Task: estimate the r2SCAN result for Hf2ZrIrAu2Ga3 (space group Amm2).
Answer: avg. Bader vol. (Hf) 14.1 Å3, avg. Bader vol. (Zr) 14.2 Å3, avg. Bader vol. (Ir) 23.2 Å3, avg. Bader vol. (Au) 25.6 Å3 and avg. Bader vol. (Ga) 14.6 Å3